Simulation summary

1. V-Fe-Pt compound V$_2$FePt$_3$ in Cmmm, #65: r²SCAN elastic modulus c$_{11}$ 306 GPa, elastic modulus c$_{12}$ 185 GPa, elastic modulus c$_{13}$ 146 GPa, elastic modulus c$_{22}$ 288 GPa, elastic modulus c$_{23}$ 148 GPa, elastic modulus c$_{33}$ 363 GPa
2. YAg2GaS4 in P1: r²SCAN elastic modulus c$_{11}$ 88.0 GPa, elastic modulus c$_{12}$ 30.5 GPa, elastic modulus c$_{13}$ 34.7 GPa, elastic modulus c$_{22}$ 60.4 GPa, elastic modulus c$_{23}$ 39.9 GPa, elastic modulus c$_{33}$ 83.2 GPa
3. Mg-Cu-Ag-Zn compound MgCuAgZn in F-43m, #216: r²SCAN elastic modulus c$_{11}$ 107 GPa, elastic modulus c$_{12}$ 87.7 GPa, elastic modulus c$_{44}$ 59.2 GPa
4. yttrium zinc selenide (Y$_2$ZnSe) in Cmcm, #63: r²SCAN elastic modulus c$_{44}$ 39.3 GPa, elastic modulus c$_{55}$ 74.3 GPa, elastic modulus c$_{66}$ 40.2 GPa
5. Pd5Au4Zn in P4/mmm: r²SCAN elastic modulus c$_{11}$ 198 GPa, elastic modulus c$_{12}$ 134 GPa, elastic modulus c$_{13}$ 162 GPa, elastic modulus c$_{33}$ 189 GPa, elastic modulus c$_{44}$ 76.9 GPa, elastic modulus c$_{66}$ 45.8 GPa
6. Aurivillius-phase SBTi in Cmc2$_1$, #36: r²SCAN elastic modulus c$_{44}$ 30.5 GPa, elastic modulus c$_{55}$ 69.8 GPa, elastic modulus c$_{66}$ 74.1 GPa
7. Sc-Zr-Al compound Sc$_3$Zr$_4$Al in Immm, #71: r²SCAN elastic modulus c$_{44}$ 19.0 GPa, elastic modulus c$_{55}$ 63.7 GPa, elastic modulus c$_{66}$ 49.6 GPa
8. yttrium palladium telluride (Y$_2$Pd$_9$Te) in P4/mmm, #123: r²SCAN elastic modulus c$_{11}$ 195 GPa, elastic modulus c$_{12}$ 113 GPa, elastic modulus c$_{13}$ 115 GPa, elastic modulus c$_{33}$ 185 GPa, elastic modulus c$_{44}$ 61.0 GPa, elastic modulus c$_{66}$ 63.7 GPa
9. La-Mg-Ru compound LaMgRu in Cmce, #64: r²SCAN elastic modulus c$_{44}$ 30.5 GPa, elastic modulus c$_{55}$ 33.3 GPa, elastic modulus c$_{66}$ 28.0 GPa
10. Rb$_2$CuV$_2$O$_4$(PO$_4$)$_2$ in P2$_1$/c, #14: r²SCAN elastic modulus c$_{44}$ 36.9 GPa, elastic modulus c$_{55}$ 14.6 GPa, elastic modulus c$_{66}$ 25.6 GPa, elastic modulus c$_{15}$ 6.4 GPa, elastic modulus c$_{25}$ 4.8 GPa, elastic modulus c$_{35}$ 5.9 GPa
11. C$_6$H$_4$Ag$_2$N$_8$ in Pna2$_1$, #33: r2SCAN+rVV10 elastic modulus c$_{44}$ 6.3 GPa, elastic modulus c$_{55}$ 10.4 GPa, elastic modulus c$_{66}$ 1.9 GPa
12. Ti-Bi compound Ti$_5$Bi$_2$ in C2/m, #12: r²SCAN elastic modulus c$_{44}$ 73.3 GPa, elastic modulus c$_{55}$ 52.3 GPa, elastic modulus c$_{66}$ 82.3 GPa, elastic modulus c$_{15}$ -1.8 GPa, elastic modulus c$_{25}$ 0.3 GPa, elastic modulus c$_{35}$ -3.3 GPa
13. Sc-Ag-Sn compound Sc$_3$Ag$_2$Sn$_4$ in C2/m, #12: r²SCAN elastic modulus c$_{44}$ 49.3 GPa, elastic modulus c$_{55}$ 45.4 GPa, elastic modulus c$_{66}$ 33.5 GPa, elastic modulus c$_{15}$ -0.8 GPa, elastic modulus c$_{25}$ -4.5 GPa, elastic modulus c$_{35}$ -2.0 GPa
14. strontium silver oxide (Sr$_2$AgO$_3$) in Immm, #71: r²SCAN elastic modulus c$_{44}$ 75.0 GPa, elastic modulus c$_{55}$ 32.7 GPa, elastic modulus c$_{66}$ 27.9 GPa
15. PbBi6O4(PO4)4 in P-1: r²SCAN elastic modulus c$_{24}$ -2.9 GPa, elastic modulus c$_{25}$ 4.5 GPa, elastic modulus c$_{26}$ -4.8 GPa, elastic modulus c$_{34}$ -2.0 GPa, elastic modulus c$_{35}$ -2.6 GPa, elastic modulus c$_{36}$ 7.0 GPa
16. CsMnF$_4$·2H$_2$O in C2/c, #15: r2SCAN+U elastic modulus c$_{11}$ 44.0 GPa, elastic modulus c$_{12}$ 15.0 GPa, elastic modulus c$_{13}$ 24.3 GPa, elastic modulus c$_{22}$ 26.8 GPa, elastic modulus c$_{23}$ 13.1 GPa, elastic modulus c$_{33}$ 33.1 GPa
17. ScIn(BO$_3$)$_2$ in R-3, #148: r²SCAN elastic modulus c$_{15}$ 2.3 GPa
18. Nd2MgRuO6 in P21/c: r²SCAN elastic modulus c$_{44}$ 89.8 GPa, elastic modulus c$_{55}$ 70.0 GPa, elastic modulus c$_{66}$ 73.2 GPa, elastic modulus c$_{15}$ 12.0 GPa, elastic modulus c$_{25}$ -10.6 GPa, elastic modulus c$_{35}$ -3.3 GPa
19. GeVO(PO$_4$) in P-1, #2: r2SCAN+U elastic modulus c$_{44}$ 49.1 GPa, elastic modulus c$_{55}$ 32.7 GPa, elastic modulus c$_{66}$ 42.5 GPa, elastic modulus c$_{14}$ 19.5 GPa, elastic modulus c$_{15}$ 2.2 GPa, elastic modulus c$_{16}$ 2.7 GPa
20. Cu3Au-type La$_3$In: r²SCAN elastic modulus c$_{11}$ 61.3 GPa, elastic modulus c$_{12}$ 23.9 GPa, elastic modulus c$_{44}$ 26.9 GPa
21. yttrium palladium germanide (YPd$_5$Ge$_2$) in Immm, #71: r²SCAN elastic modulus c$_{44}$ 36.6 GPa, elastic modulus c$_{55}$ 68.6 GPa, elastic modulus c$_{66}$ 44.8 GPa
22. Mn$_2$VSbO$_6$ in P2$_1$/c, #14: r2SCAN+U elastic modulus c$_{46}$ -1.4 GPa
23. La-Ir-In compound La$_2$IrIn in Cmcm, #63: r²SCAN elastic modulus c$_{44}$ 17.4 GPa, elastic modulus c$_{55}$ 21.3 GPa, elastic modulus c$_{66}$ 27.4 GPa
24. La-Y-Pt compound La$_2$Y$_3$Pt$_2$ in C2/m, #12: r²SCAN elastic modulus c$_{11}$ 79.8 GPa, elastic modulus c$_{12}$ 35.5 GPa, elastic modulus c$_{13}$ 32.9 GPa, elastic modulus c$_{22}$ 89.4 GPa, elastic modulus c$_{23}$ 31.9 GPa, elastic modulus c$_{33}$ 74.6 GPa